First-principles data

Formula  Symmetry  Case  Theory  Remark  Principal ⁹¹Zr hyperfine value (smallest in size) [MHz]  Principal ⁹¹Zr hyperfine value (middle in size) [MHz]  Principal ⁹¹Zr hyperfine value (largest in size) [MHz]
monoclinic ZrO2  P21/c  Bi on Zr's site, charge 0, spin 1/2, about C1 symmetry, nucleus: Zr with 7 O at 2.05 to 2.28 Å, 3.95 Å from the atom with the most spin  DFT-HSE06  this charge is never the stable one; the isotropic part is numerically unsure by about 3 MHz; the isotropic part lacks core polarization  -2.66  -3.04  -6.87